Calculated properties

PbTi2SnO6 (space group Amm2), -0.5% uniaxial strain along [100]
functional: DFT-r2SCAN
theoretical minimum direct band gap: 1.577 eV

LiSc2NbO6 (space group R3, #146)
functional: MS2
theoretical minimum direct band gap: 4.356 eV

C8H7BrO2 (space group P-1, #2)
functional: HSE06+D3(BJ)
theoretical minimum direct band gap: 3.394 eV

Rb2TiWN4 (space group I-4, #82)
functional: HISS+SOC
theoretical minimum direct band gap: 3.341 eV
hole effective mass (harmonic mean over directions): 0.667 m0

As4SO7 (space group P-1, #2)
functional: sX-LDA
theoretical minimum direct band gap: 3.900 eV

KAuH3 (space group I4/mmm)
functional: HSEsol
theoretical minimum direct band gap: 2.297 eV
hole effective mass (harmonic mean over directions): 0.255 m0

BaSiAs2O8 (space group C2/m)
functional: DFT (LDA)
theoretical minimum direct band gap: 3.551 eV

ordered Mg0.25Cd0.25Zn0.5S (space group R3m, #160), biaxially strained by -0.75% in the (0001) plane
functional: LAK
theoretical minimum direct band gap: 2.583 eV

Na6Si2O7 (space group P2/c, #13), lattice fixed to that of Ag6Si2O7
functional: DFT-PBEsol
theoretical minimum direct band gap: 3.321 eV

Li3PSe4 (space group Pmn21), -2.4% biaxial strain in the (010) plane, other dimensions held
functional: DFT (LDA)
theoretical minimum direct band gap: 1.849 eV

Si3TeO8 (space group C2, #5), lattice fixed to that of TeSe3O8
functional: DFT (LDA)
theoretical minimum direct band gap: 3.073 eV

Ba2HfOS3 (space group Immm, #71), (001) in-plane biaxial strain of +1%, no out-of-plane cell relaxation
functional: GW (G0W0@r²SCAN)
theoretical minimum direct band gap: 3.141 eV